First-principles data

We ran HSE06+D3 on Ge2SbSe2 (R3m) and found that its total magnetic moment per atom is 0.00 μB per atom.
We ran hybrid DFT (HSE06) on tetragonal Sr<sub>2</sub>AlTaN<sub>4</sub> (#82) and found that its total magnetic moment per atom is 0.00 μB per atom.
When rhombohedral YScN<sub>2</sub> (#166) is calculated with DFT (r2SCAN), the total magnetic moment per atom is 0.00 μB per atom.
When Mo2SiSe2S4 (P-3m1) is calculated with r2SCAN+rVV10, the total magnetic moment per atom is 0.00 μB per atom.